| Crystal | Symmetry | Case | Functional | Remark | Result |
|---|---|---|---|---|---|
| hydroxylated m-HfO2(-111) slab with 2.3 singly coordinated and 2.3 bridge-bonded OH groups per nm² of surface | - | surface O atom (bonded to 3 Hf, and to Hf of the adsorbate; 1.3 Å below the adsorbate-free surface's top heavy atom) beside the adsorbed product of the step O-Hf(NEtMe)3* → O-HfH(NEtMe)2* + MeN=CHMe (earlier: Hf(NEtMe)4 binds at O-H and loses NEtMe as HNEtMe), surface coverage 0.76 nm⁻² | r2SCAN ΔSCF on r2SCAN+rVV10 geometries | its lab check passed, but had no case like this; the product may have lower forms | core-level O 1s binding energy (from the vacuum level of the adsorbate-free surface, calibrated to one measured line) 535.20 eV; core-level O 1s binding-energy shift (relative to the substrate's own line) -0.01 eV; initial-state part of the O 1s shift (relative to the substrate's own line) -0.01 eV; final-state (screening) part of the O 1s shift (relative to the substrate's own line) 0.00 eV |
| rhombohedral aluminum oxide | R-3c | corundum lattice, stretched along [2-1-13] with full lateral and shear relaxation | RPBE | not checked against measurements | engineering tensile strain at the peak stress 8.6 % |
| hexagonal 2H-WS2 (P63/mmc) with W sites 4.17% occupied by Ta (7.7×10²⁰ dopants/cm³) | - | ordered uncharged dopants in a bulk layered crystal, r2SCAN+rVV10-optimized lattice of the undoped material, spin-orbit effects ignored | TASK on r2SCAN+rVV10 geometries | not checked against measurements | dopant scattering potential for holes (rms matrix element times cell volume, between states 0.66 Å⁻¹ apart and 0.67 eV from the band edge) 97 eV Å³ |
| the aqueous cleavage of the Hf-O bond of Hf(OH)3-OHf(OH)3 (a cluster model of HfO2) by HF2⁻ | - | no further explicit waters, etchant at 1 mol/L, a path on which the metal first binds the new group | ωB97M-V/SMD//B3LYP-D4 | this method missed its lab check; a structure keeps a stray imaginary mode; includes the metal's uptake of water; the metal may hold too few waters; with so few waters the separated reactants lie too high, so the etchant seems too reactive; forms with a further bridge, which can be much lower, were left out | Gibbs energy of the third intermediate relative to the separated reactants (with the bond whole and a new group other than water on the metal, 25 °C) -118.0 kJ/mol |